Sc4Pd3Cu (P4/mmm) by r²SCAN → ρph(300 K) along the best-conducting direction (r2SCAN) 13.00 μΩ·cm, ratio of the largest to the smallest principal resistivity calculated with r2SCAN 2.48, Ziman resistivity ρe-ph at T = 77 K (r²SCAN) 3.24 μΩ·cm, temperature coefficient of resistivity (TCR) due to electron-phonon scattering at 300 K, calculated with r2SCAN 0.349 % per K, electron transport lifetime τtr at 300 K (Drude model, r2SCAN) 10.5 fs, ħω_p (r²SCAN) 5.35 eV
ThCu2In (#225) by r²SCAN → ρph(300 K) along the best-conducting direction (r2SCAN) 23.78 μΩ·cm
Nb3Rh (Pm-3n) by r²SCAN → ρph(300 K) along the best-conducting direction (r2SCAN) 33.16 μΩ·cm, ratio of the largest to the smallest principal resistivity calculated with r2SCAN 1.00, Ziman resistivity ρe-ph at T = 77 K (r²SCAN) 4.89 μΩ·cm, temperature coefficient of resistivity (TCR) due to electron-phonon scattering at 300 K, calculated with r2SCAN 0.364 % per K, electron transport lifetime τtr at 300 K (Drude model, r2SCAN) 9.9 fs, ħω_p (r²SCAN) 3.87 eV
Er2NCl2 (P-3m1) by r²SCAN → ρph(300 K) along the best-conducting direction (r2SCAN) 35.71 μΩ·cm
Ba3Pt7B2 (#166) by r²SCAN → ρph(300 K) along the best-conducting direction (r2SCAN) 16.07 μΩ·cm
Nb3AlC2 (#194) by r²SCAN → ρph(300 K) along the best-conducting direction (r2SCAN) 51.08 μΩ·cm
MgHfB4 (#71) by r²SCAN → ρph(300 K) along the best-conducting direction (r2SCAN) 11.16 μΩ·cm, ratio of the largest to the smallest principal resistivity calculated with r2SCAN 1.26, Ziman resistivity ρe-ph at T = 77 K (r²SCAN) 0.71 μΩ·cm, temperature coefficient of resistivity (TCR) due to electron-phonon scattering at 300 K, calculated with r2SCAN 0.539 % per K, electron transport lifetime τtr at 300 K (Drude model, r2SCAN) 18.1 fs, ħω_p (r²SCAN) 4.65 eV
NiPd3Si4 (#11) by r²SCAN → ρph(300 K) along the best-conducting direction (r2SCAN) 13.80 μΩ·cm
La4GaTe3 (#13) by r²SCAN → ρph(300 K) along the best-conducting direction (r2SCAN) 44.96 μΩ·cm
CsCl-type NdMg by r²SCAN → ρph(300 K) along the best-conducting direction (r2SCAN) 60.71 μΩ·cm
SrCdIn (#12) by r²SCAN → ρph(300 K) along the best-conducting direction (r2SCAN) 27.31 μΩ·cm
La2Cu7Ga3 (P2/m) by r²SCAN → ρph(300 K) along the best-conducting direction (r2SCAN) 20.26 μΩ·cm
Y3Ag4Sn4 (#12) by r²SCAN → ρph(300 K) along the best-conducting direction (r2SCAN) 16.96 μΩ·cm, ratio of the largest to the smallest principal resistivity calculated with r2SCAN 3.07, Ziman resistivity ρe-ph at T = 77 K (r²SCAN) 5.21 μΩ·cm, temperature coefficient of resistivity (TCR) due to electron-phonon scattering at 300 K, calculated with r2SCAN 0.348 % per K, electron transport lifetime τtr at 300 K (Drude model, r2SCAN) 21.3 fs, ħω_p (r²SCAN) 2.94 eV
Li2AgGa2 (#166) by r²SCAN → ρph(300 K) along the best-conducting direction (r2SCAN) 10.03 μΩ·cm, ratio of the largest to the smallest principal resistivity calculated with r2SCAN 1.34, Ziman resistivity ρe-ph at T = 77 K (r²SCAN) 1.98 μΩ·cm, temperature coefficient of resistivity (TCR) due to electron-phonon scattering at 300 K, calculated with r2SCAN 0.360 % per K, electron transport lifetime τtr at 300 K (Drude model, r2SCAN) 10.0 fs, ħω_p (r²SCAN) 6.70 eV
NiAs-type PdTe by r²SCAN → ρph(300 K) along the best-conducting direction (r2SCAN) 22.31 μΩ·cm, ratio of the largest to the smallest principal resistivity calculated with r2SCAN 1.56, Ziman resistivity ρe-ph at T = 77 K (r²SCAN) 6.20 μΩ·cm, temperature coefficient of resistivity (TCR) due to electron-phonon scattering at 300 K, calculated with r2SCAN 0.343 % per K, electron transport lifetime τtr at 300 K (Drude model, r2SCAN) 5.1 fs, ħω_p (r²SCAN) 5.71 eV
Rh by r²SCAN → ρph(300 K) along the best-conducting direction (r2SCAN) 4.58 μΩ·cm, ratio of the largest to the smallest principal resistivity calculated with r2SCAN 1.00, Ziman resistivity ρe-ph at T = 77 K (r²SCAN) 0.56 μΩ·cm, temperature coefficient of resistivity (TCR) due to electron-phonon scattering at 300 K, calculated with r2SCAN 0.372 % per K, electron transport lifetime τtr at 300 K (Drude model, r2SCAN) 10.0 fs, ħω_p (r²SCAN) 10.32 eV; vs lab value: plasma energy = 4.16 eV (from infrared Drude fit, optical)
Nb8GaC4 (#12) by r²SCAN → ρph(300 K) along the best-conducting direction (r2SCAN) 52.85 μΩ·cm
Ba2Cd6Sn3 (#189) by r²SCAN → ρph(300 K) along the best-conducting direction (r2SCAN) 67.39 μΩ·cm
alpha-Ta2C by r²SCAN → ρph(300 K) along the best-conducting direction (r2SCAN) 11.96 μΩ·cm
SrLaSi4 (#119) by r²SCAN → ρph(300 K) along the best-conducting direction (r2SCAN) 21.94 μΩ·cm, ratio of the largest to the smallest principal resistivity calculated with r2SCAN 2.89, Ziman resistivity ρe-ph at T = 77 K (r²SCAN) 3.61 μΩ·cm, temperature coefficient of resistivity (TCR) due to electron-phonon scattering at 300 K, calculated with r2SCAN 0.381 % per K, electron transport lifetime τtr at 300 K (Drude model, r2SCAN) 10.5 fs, ħω_p (r²SCAN) 4.07 eV
CsAu2In2 (#139) by r²SCAN → ρph(300 K) along the best-conducting direction (r2SCAN) 34.60 μΩ·cm, ratio of the largest to the smallest principal resistivity calculated with r2SCAN 1.98, Ziman resistivity ρe-ph at T = 77 K (r²SCAN) 9.62 μΩ·cm, temperature coefficient of resistivity (TCR) due to electron-phonon scattering at 300 K, calculated with r2SCAN 0.338 % per K, electron transport lifetime τtr at 300 K (Drude model, r2SCAN) 5.7 fs, ħω_p (r²SCAN) 4.54 eV
ScTi2N3 (#164) by r²SCAN → ρph(300 K) along the best-conducting direction (r2SCAN) 24.11 μΩ·cm, ratio of the largest to the smallest principal resistivity calculated with r2SCAN 1.55, Ziman resistivity ρe-ph at T = 77 K (r²SCAN) 2.06 μΩ·cm, temperature coefficient of resistivity (TCR) due to electron-phonon scattering at 300 K, calculated with r2SCAN 0.448 % per K, electron transport lifetime τtr at 300 K (Drude model, r2SCAN) 6.8 fs, ħω_p (r²SCAN) 5.12 eV
MgRu2Sb (#225) by r²SCAN → ρph(300 K) along the best-conducting direction (r2SCAN) 4.35 μΩ·cm, ratio of the largest to the smallest principal resistivity calculated with r2SCAN 1.00, Ziman resistivity ρe-ph at T = 77 K (r²SCAN) 0.60 μΩ·cm, temperature coefficient of resistivity (TCR) due to electron-phonon scattering at 300 K, calculated with r2SCAN 0.369 % per K, electron transport lifetime τtr at 300 K (Drude model, r2SCAN) 34.0 fs, ħω_p (r²SCAN) 5.75 eV
B2 ScAg (Pm-3m) by r²SCAN → ρph(300 K) along the best-conducting direction (r2SCAN) 20.42 μΩ·cm